DFT results

cubic perovskite cesium cadmium fluoride (space group Pm-3m), substitutional Hg impurity at the Cd site, 1 in 7 | LDA (remark: doubtful: it includes the strain energy of another functional's geometry) | substitution energy: 2.18 eV
NbNi4Al5 (space group P4/mmm), (110) face, 8.1 Å film | r2SCAN | mean NN distance: 2.459 angstrom | slab thickness d between the centres of the outermost atoms: 6.219 angstrom | shortest interatomic contact: 2.372 angstrom
TiMo3S2Se6 (space group P3m1), neutral vacancy on the S sublattice (site 2 of 2), 48-atom cell, from the pure elements | HSE06 (remark: doubtful: it includes the strain energy of another functional's geometry) | formation energy: 3.47 eV
Mg5GaSn (space group P4/mmm), Hg substituting for Ga, 1 in 8 | r2SCAN (remark: doubtful) | D(E) averaged from about 0.4 eV below to about 0.4 eV above E_F: 0.250 states/eV per atom
strontium tellurate (SrTeO4) (space group P2/c), (010) face, 18.1 Å film | PBEsol | ionisation energy: 5.73 eV
Sr3Co2O4Cl2, (101) thin film, about 8 Å thick, with Ni for the outermost Co | GAM | WF: 4.13 eV
Y2IrRh3Ge4 (space group C222), substitutional Pb impurity at the Ge site (next to 1 Ge and 4 Rh), 1 in 12 | HSE06 | D(E) averaged from about 0.4 eV below to about 0.4 eV above E_F: 0.301 states/eV per atom
MgCd5S6 (space group P3m1), substitutional As impurity at the S site (site 2 of 6), 1 in 18 | HSE06 | substitution energy: 2.77 eV